DFT results

formula	case	theory	remark	surface stress along the 3.01 Å cell edge (tensile positive) [N/m]	tension-positive surface stress at right angles to the cell's 3.01 Å side [N/m]	shear surface stress abs(f12) (axis 1 along the 3.01 Å lattice vector) [N/m]
a free-standing (110) film of 9 cation layers cut from rock salt (Fm-3m) ZnO	bare	r2SCAN+rVV10	not checked against measurements	-2.38	6.92	0.01